First-principles data

| formula | symmetry | case | theory | remark | result |
|---|---|---|---|---|---|
| ferroelectric orthorhombic HfO₂ | - | substitutional Ru on the Hf site | r²SCAN | the spin is unsure | number of unpaired spins in charge state -2 0.0; number of unpaired spins in charge state -4 0.0; local magnetic moment on the Ru atom in charge state +3, within its PAW sphere 0.84 μB; local magnetic moment on the Ru atom in charge state +2, within its PAW sphere 1.35 μB; local magnetic moment on the Ru atom in charge state +1, within its PAW sphere 2.11 μB; local magnetic moment on the Ru atom in charge state 0, within its PAW sphere 1.56 μB |
| m-ZrO₂ | - | K interstitial | r²SCAN | a lower state may be missing | number of unpaired spins in charge state +1 0.0; number of unpaired spins in charge state 0 1 |
| ordered Hf₀.₅Zr₀.₅O₂ | P1̄ | substitutional C on the Zr site, an ordered alloy | r²SCAN | - | number of unpaired spins in charge state +4 0.0; number of unpaired spins in charge state +3 1; number of unpaired spins in charge state +2 0.0; number of unpaired spins in charge state +1 1; number of unpaired spins in charge state 0 0.0; number of unpaired spins in charge state -1 1 |
| zinc blende InP | F4̄3m | substitutional Ge on the P site | r2SCAN+rVV10 | - | number of unpaired spins in charge state 0 1; number of unpaired spins in charge state -1 0.0; local magnetic moment on the Ge atom in charge state 0, within its PAW sphere 0.13 μB |